MACE-MPA-0+D3(BJ) (machine-learned potential) predicts that a neutral Te vacancy defect (Vac$_\text{Te}$) (site 7 of 10) in MgCdZn$_8$Te$_{10}$ (space group P1, No. 1) (40-atom supercell, elemental reference states) has a formation energy of 3.2 eV. r²SCAN+D3(BJ) gives Cu$_4$HfZrSe$_6$ (space group Pm, No. 6) a volume per atom of 21 Å^3/atom. HSEsol predicts that an Y$_5$PtZn$_4$(101) slab (space group P4/mmm, No. 123) (6.9 Å thick film) has a density of states within about 0.2 eV of the Fermi energy of 0.771 states/eV per atom. r²SCAN gives Cs$_8$K$_2$Cu$_2$O$_4$TeS (space group I4/mmm, No. 139) an electron effective mass m* of 0.51 m_e. PBE0 gives Cd$_4$S$_3$Te (space group Cm, No. 8) a median photon energy hν for optical transitions of 6.748 eV. HSE06 gives the (10-10) surface of YAgAl (space group P-62m) (12.4 Å film) a workfunction of 3.2 eV. HSE06+D3(BJ) predicts that Ta$_2$Te$_3$ (space group P2$_1$/m, No. 11) has a density of states within about 0.2 eV of the Fermi energy of 0.277 states/eV per atom. SG4 predicts that a Ta dopant on a Mo site (Ta$_\text{Mo}$) in WMoSi$_2$ (space group P4mm, No. 99) (site fraction 1/8) has a density of states within about 0.4 eV of the Fermi energy of 0.324 states/eV per atom. r²SCAN+D3(BJ) predicts that HfTiBr$_5$I (space group Cm, No. 8) has a magnetization M of 0.2 μ_B/atom. r²SCAN predicts that ZrSe (space group P6$_3$/mmc, No. 194) has a single-crystal elastic constant C33 of 247.2 GPa, a single-crystal elastic constant C44 of 133.6 GPa, a Poisson's ratio from the Hill-averaged bulk and shear moduli of 0.257, a longitudinal sound speed in the polycrystalline material of 5.573 km s⁻¹, a transverse wave speed c$_T$ in a polycrystalline solid of 3.186 km s⁻¹ and a Debye temperature from elastic constants of 388.4 K. rVV10 predicts that a Bi dopant on a Te site (Bi$_\text{Te}$) (site 1 of 3) in Ga$_8$Te$_3$Se$_4$S (space group P1, No. 1) (site fraction 1/6) (remark: doubtful) has a substitution energy E$_{sub}$ of 1.2 eV. r²SCAN gives a Br dopant on an I site (Br$_\text{I}$) (5-fold site) in cesium calcium iodide (space group Cmcm, No. 63) (site fraction 1/18) a substitution energy E$_{sub}$ of -0.5 eV.